crystal	symmetry	system	theory	remark	theoretical band gap Eg [eV]
GaSeCl	P21/m, monoclinic	lattice parameters set to GaSCl values	HSE06+D3	-	3.32
zirconium nickel silicide (ZrNiSi)	I4/mmm, tetragonal	-	hybrid DFT (HSE06)	-	0.00
manganese gold nitride (Mn3AuN)	Pm-3m, cubic	-	hybrid DFT (HSE06)	not the ground state	0.00
Si2CN4	Aea2	+2.25% shear strain between [001] and [100]	DFT (LDA)	-	4.24